Calculated properties

compound & system & theory & remark & base-10 logarithm of the reaction rate in s⁻¹ per unoccupied site, starting from the gaseous reactant at 1 Torr and 25 °C & base-10 logarithm of the reaction rate in s⁻¹ per unoccupied site, starting from the gaseous reactant at 1 Torr and 250 °C & base-10 logarithm of the reaction rate in s⁻¹ per unoccupied site, starting from the gaseous reactant at 1 Torr and 600 °C & log10 of the elementary-step rate constant in s⁻¹ from the adsorbed state at T = 25 °C \\
\hline
H-Si(111) surface with each top Si atom singly terminated & etch step (*Si)3SiCl + H2O(g) → (*Si)2SiCl(OH) + *SiH (H2O breaking the Si-Si back bond), simulation box with 1.15 nm² in-plane area & transition-state theory on rev-vdW-DF2//r2SCAN+rVV10 & r2SCAN+rVV10 missed its lab check on barriers & -26.4 & -14.1 & -7.4 & -20.2 \\